{"compound": "an isolated pair of neutral Pt and Pb atoms", "system": "lowest electronic state found, relative to the separate atoms", "method": "scalar-relativistic ωB97M-V", "remark": "not checked against measurements; lacks spin-orbit coupling, which matters here", "pair interaction energy at an interatomic distance of 1.2 Å [eV]": 160.7, "pair interaction energy at an interatomic distance of 1.3 Å [eV]": 104.4, "pair interaction energy at an interatomic distance of 1.4 Å [eV]": 67.69, "pair interaction energy at an interatomic distance of 1.5 Å [eV]": 42.96, "pair interaction energy at an interatomic distance of 1.6 Å [eV]": 26.09, "pair interaction energy at an interatomic distance of 1.8 Å [eV]": 7.741}